| crystal | case | theory | remark | ETS − EIS, with the reactants adsorbed separately as the initial state [eV] |
|---|---|---|---|---|
| H2O(ad) + O(ad) → 2 OH(ad) on (10-11)-oriented Ru | - | RPBE//rev-vdW-DF2 | - | 0.53 |
| the reaction MoO2(C2H5)F* + H* → MoO2F* + C2H6* on Mo(110) | - | rev-vdW-DF2 | this method missed its lab check; the saddle is only one stage's, and another may be higher; DFT didn't follow the whole path | 0.71 |
| H* + BCl* → B* + HCl* on Ir(111) | - | r2SCAN+rVV10//rev-vdW-DF2 | the same calculation in rev-vdW-DF2 missed its lab check; only an estimate, as no saddle converged | 2.02 |
| reaction Rh(cod)(Cp)* + O* → Rh(cyclo[CCHCHCHCH])(cod)* + OH* on Rh(111) precovered with 7.6 O per nm² | 1.57 nm² cell, cod: 1,5-cyclooctadiene | RPBE//rev-vdW-DF2 | the layer rearranges into a higher form than its reference, and a lower one may exist; the search may have missed a lower arrangement of the layer | 0.82 |